At the r²SCAN level, 18H-SiC shows an optical dielectric constant of 6.62, an ε_ionic of 3.33, an optical index n of 2.57, a birefringence Δn of 0.046, a reflectance in the transparent region below the gap of 0.194 and an electronic dipole polarizability of 3.22 Å³ per formula unit. As measured, SiC (hexagonal (synthetic moissanite), P63mc) has a size of the birefringence of 0.043 (single crystal, at 589 nm). As measured, SiC (phase not stated) has an electronic permittivity of 6.7 (approximate) and a refractive index of 2.68 (average). At the r2SCAN and r2SCAN+rVV10 level, C5H9ErN2O8 in C2221 shows an optical dielectric constant of 2.50, an ε_ionic of 3.49, an optical index n of 1.58, a birefringence Δn of 0.072, a reflectance in the transparent region below the gap of 0.051 and an electronic dipole polarizability of 19.8 Å³ per formula unit. According to r2SCAN and r2SCAN+rVV10, monoclinic C8H6N6NiZn in #15 has an optical dielectric constant of 2.58, an optical index n of 1.60, a birefringence Δn of 0.141, a reflectance in the transparent region below the gap of 0.054, an electronic dipole polarizability of 23.4 Å³ per formula unit and a highest polar LO phonon frequency of 3119 cm-1. At the r2SCAN and r2SCAN+rVV10 level, trigonal In2SeS2 in #164 (remark: has imaginary modes) shows an optical dielectric constant of 7.85, an optical index n of 2.80, a birefringence Δn of 0.503, a reflectance in the transparent region below the gap of 0.225, an electronic dipole polarizability of 19.6 Å³ per formula unit and a highest polar LO phonon frequency of 302 cm-1. According to r²SCAN, rhombohedral CaAl2Sb2O7 in #155 has an optical dielectric constant of 3.43, an ε_ionic of 4.81, an optical index n of 1.85, a birefringence Δn of 0.146, a reflectance in the transparent region below the gap of 0.089 and an electronic dipole polarizability of 19.5 Å³ per formula unit. According to HSE, rhombohedral Mg2P2Se6 in #148 has an optical dielectric constant of 5.84, an optical index n of 2.42, a birefringence Δn of 0.422, a reflectance in the transparent region below the gap of 0.172 and an electronic dipole polarizability of 35.2 Å³ per formula unit. At the r2SCAN and r2SCAN+rVV10 level, rhombohedral C18H6Mg3O12 in #148 shows an optical dielectric constant of 3.09, an ε_ionic of 2.20, an optical index n of 1.76, a birefringence Δn of 0.367, a reflectance in the transparent region below the gap of 0.075 and an electronic dipole polarizability of 36.4 Å³ per formula unit. At the r2SCAN and r2SCAN+rVV10 level, trigonal SrAg2Te2 in #164 shows an optical dielectric constant of 7.79, an ε_ionic of 4.73, an optical index n of 2.79, a birefringence Δn of 0.008, a reflectance in the transparent region below the gap of 0.223 and an electronic dipole polarizability of 23.9 Å³ per formula unit.